Q: What does harmonic transition-state theory on optB88-vdW//rev-vdW-DF2 give for the bond scission of adsorbed CH2CHCCH that gives CH2CHCC* and H* on molybdenum (321) (remark: the same calculation in rev-vdW-DF2 missed its lab check on barriers)?
A: The log10 of the forward rate coefficient in s⁻¹ at 200 °C is 4.6, the log10 of the forward rate coefficient in s⁻¹ at 300 °C is 6.2, the log10 of the forward rate coefficient in s⁻¹ at 400 °C is 7.3, the log10 of the reverse rate constant in s⁻¹ at 300 °C, per site at unit coverages is 4.1 and the log10 of the reaction probability per gas-surface collision at 300 °C is 0.0.

Task: estimate the harmonic transition-state theory on rev-vdW-DF2 result for the surface reaction IrCl3* + B* ⟶ IrCl2* + BCl* on the Ir(111) slab (remark: this method missed its lab check on barriers).
Answer: 200 °C forward rate constant per site at unit coverages, log10(k/s⁻¹) 6.5, 300 °C forward rate constant per site at unit coverages, log10(k/s⁻¹) 7.6 and 400 °C forward rate constant per site at unit coverages, log10(k/s⁻¹) 8.4

Task: estimate the harmonic transition-state theory on RPBE//rev-vdW-DF2 result for cleavage of hydrogen from surface-bound CHNH, with HCN and H both staying adsorbed, on Al3Ta(110) terminated by aluminum.
Answer: log10 of the forward rate coefficient in s⁻¹ at 200 °C -4.8, log10 of the forward rate coefficient in s⁻¹ at 300 °C -1.8, log10 of the forward rate coefficient in s⁻¹ at 400 °C 0.4 and log10 of the reverse rate constant in s⁻¹ at 300 °C, per site at unit coverages 4.3

Task: estimate the harmonic transition-state theory on r2SCAN+rVV10//rev-vdW-DF2 result for the dissociation of adsorbed NHN into adsorbed NH and N on Hf/N-terminated HfN(100) (remark: the same calculation in rev-vdW-DF2 missed its lab check on barriers; the program warned about an electronic state; only an estimate, as no saddle converged).
Answer: log10 of the forward rate coefficient in s⁻¹ at 200 °C 2.0, log10 of the forward rate coefficient in s⁻¹ at 300 °C 4.0, log10 of the forward rate coefficient in s⁻¹ at 400 °C 5.4 and log10 of the reverse rate constant in s⁻¹ at 300 °C, per site at unit coverages 1.6

Task: estimate the harmonic transition-state theory on r2SCAN+rVV10//rev-vdW-DF2 result for the surface reaction RuO(ads) → Ru(ads) + O(ads) on Al-terminated RuAl(100) (remark: the same calculation in rev-vdW-DF2 missed its lab check on barriers; the program warned about an electronic state).
Answer: log10 of the forward rate coefficient in s⁻¹ at 200 °C 7.3, log10 of the forward rate coefficient in s⁻¹ at 300 °C 8.3, log10 of the forward rate coefficient in s⁻¹ at 400 °C 9.0 and log10 of the reverse rate constant in s⁻¹ at 300 °C, per site at unit coverages 6.0

Q: What does harmonic transition-state theory on optB88-vdW//rev-vdW-DF2 give for H loss from CH3CH2CH2CH2* to give CH3CH2CH2CH* and H* on the Si-terminated (10-11) facet of hexagonal-phase MoSi2 (remark: the same calculation in rev-vdW-DF2 missed its lab check on barriers)?
A: The log10 of the forward rate coefficient in s⁻¹ at 200 °C is 5.0, the log10 of the forward rate coefficient in s⁻¹ at 300 °C is 6.3, the log10 of the forward rate coefficient in s⁻¹ at 400 °C is 7.3 and the log10 of the reverse rate constant in s⁻¹ at 300 °C, per site at unit coverages is 5.4.

Q: What does harmonic transition-state theory on rev-vdW-DF2 give for the reaction SiIN(C(CH3)(NCH(CH3)2))(CH(CH3)2)* → SiN(C(CH3)(NCH(CH3)2))(CH(CH3)2)* + I* on Ni/Si-terminated NiSi(111) (remark: this method missed its lab check on barriers; the surface itself rearranges; the saddle has no imaginary mode on a rigid slab)?
A: The log10 of the forward rate coefficient in s⁻¹ at 200 °C is 12.0, the log10 of the forward rate coefficient in s⁻¹ at 300 °C is 12.3 and the log10 of the forward rate coefficient in s⁻¹ at 400 °C is 12.4.

Q: What does harmonic transition-state theory on optB88-vdW//rev-vdW-DF2 give for the reaction H2* → 2 H* on Al-terminated θ-CuAl2(001) precovered with 9.6 Cl per nm² (1.46 nm² cell) (remark: the same calculation in rev-vdW-DF2 missed its lab check on clean surfaces' barriers; the surface itself rearranges; the layer has a lower arrangement that the search missed; the saddle has no imaginary mode on a rigid slab; may include a further rebuilding of the surface; DFT didn't follow the whole path)?
A: The log10 of the forward rate coefficient in s⁻¹ at 200 °C is -1.5, the log10 of the forward rate coefficient in s⁻¹ at 300 °C is 0.5, the log10 of the forward rate coefficient in s⁻¹ at 400 °C is 1.9 and the log10 of the reverse rate constant in s⁻¹ at 300 °C, per site at unit coverages is -0.1.

Task: estimate the harmonic transition-state theory on r2SCAN+rVV10//rev-vdW-DF2 result for the reaction RuO(dmbd)* → RuO* + dmbd* on Ru(10-15) (dmbd: 2,3-dimethylbutadiene) (remark: the same calculation in rev-vdW-DF2 missed its lab check on barriers).
Answer: log10 of the forward rate coefficient in s⁻¹ at 200 °C 10.0, log10 of the forward rate coefficient in s⁻¹ at 300 °C 10.5, log10 of the forward rate coefficient in s⁻¹ at 400 °C 10.9 and log10 of the reverse rate constant in s⁻¹ at 300 °C, per site at unit coverages 5.3

Q: What does harmonic transition-state theory on RPBE//rev-vdW-DF2 give for the reaction OH* → H* + O* on Sc/Si-terminated ScSi(010) (axes c < a < b) (remark: the program warned about an electronic state)?
A: The log10 of the forward rate coefficient in s⁻¹ at 200 °C is 1.1, the log10 of the forward rate coefficient in s⁻¹ at 300 °C is 3.2, the log10 of the forward rate coefficient in s⁻¹ at 400 °C is 4.7 and the log10 of the reverse rate constant in s⁻¹ at 300 °C, per site at unit coverages is 1.3.

Task: estimate the harmonic transition-state theory on r2SCAN+rVV10//rev-vdW-DF2 result for the bond scission of adsorbed RhCl2 that gives RhCl* and Cl* on rhodium (111) (remark: the same calculation in rev-vdW-DF2 missed its lab check on barriers; the slab's lower magnetic state isn't used).
Answer: log10 of the forward rate coefficient in s⁻¹ at 200 °C 9.2, log10 of the forward rate coefficient in s⁻¹ at 300 °C 9.8, log10 of the forward rate coefficient in s⁻¹ at 400 °C 10.2 and log10 of the reverse rate constant in s⁻¹ at 300 °C, per site at unit coverages 11.3

Task: estimate the harmonic transition-state theory on r2SCAN+rVV10//rev-vdW-DF2 result for Si3H8(ad) + F(ad) → SiH3SiH2SiH2(ad) + HF(ad) on PtSi(011) (Si termination, b < a < c) (remark: the same calculation in rev-vdW-DF2 missed its lab check on barriers; only an estimate, as no saddle converged).
Answer: 200 °C forward rate constant per site at unit coverages, log10(k/s⁻¹) -5.9, 300 °C forward rate constant per site at unit coverages, log10(k/s⁻¹) -2.7, 400 °C forward rate constant per site at unit coverages, log10(k/s⁻¹) -0.5 and log10 of the reverse rate constant in s⁻¹ at 300 °C, per site at unit coverages 4.7

Q: What does harmonic transition-state theory on RPBE//rev-vdW-DF2 give for the surface reaction AlClI2_ads → AlClI_ads + I_ads on Al3Sc(111), Al/Sc termination?
A: The log10 of the forward rate coefficient in s⁻¹ at 200 °C is 12.5, the log10 of the forward rate coefficient in s⁻¹ at 300 °C is 12.6, the log10 of the forward rate coefficient in s⁻¹ at 400 °C is 12.6, the log10 of the reverse rate constant in s⁻¹ at 300 °C, per site at unit coverages is 10.0 and the log10 of the reaction probability per gas-surface collision at 300 °C is 0.0.

Q: What does harmonic transition-state theory on rev-vdW-DF2 give for the surface reaction SiH2N(C(CH3)(NCH3))(CH3)(ads) → Me-amd(ads) + SiH2(ads) on Cu(111) (Me-amd: N,N'-dimethylacetamidinate) (remark: this method missed its lab check on barriers)?
A: The log10 of the forward rate coefficient in s⁻¹ at 200 °C is 4.8, the log10 of the forward rate coefficient in s⁻¹ at 300 °C is 6.1, the log10 of the forward rate coefficient in s⁻¹ at 400 °C is 7.0 and the log10 of the reverse rate constant in s⁻¹ at 300 °C, per site at unit coverages is 10.5.

Q: What does harmonic transition-state theory on rev-vdW-DF2 give for the reaction Rh(CO)2* → Rh(CO)* + CO* on Al/Rh-terminated RhAl(110) (remark: this method missed its lab check on barriers)?
A: The log10 of the forward rate coefficient in s⁻¹ at 200 °C is 6.3, the log10 of the forward rate coefficient in s⁻¹ at 300 °C is 7.5, the log10 of the forward rate coefficient in s⁻¹ at 400 °C is 8.4 and the log10 of the reverse rate constant in s⁻¹ at 300 °C, per site at unit coverages is 10.1.

Q: What does harmonic transition-state theory on r2SCAN+rVV10//rev-vdW-DF2 give for the surface reaction CH3C(CH)CH2_ads → CH3C(CH)CH_ads + H_ads on NiAl(110), Al/Ni termination (remark: the same calculation in rev-vdW-DF2 missed its lab check on barriers)?
A: The log10 of the forward rate coefficient in s⁻¹ at 200 °C is 7.6, the log10 of the forward rate coefficient in s⁻¹ at 300 °C is 8.6, the log10 of the forward rate coefficient in s⁻¹ at 400 °C is 9.4 and the log10 of the reverse rate constant in s⁻¹ at 300 °C, per site at unit coverages is 6.6.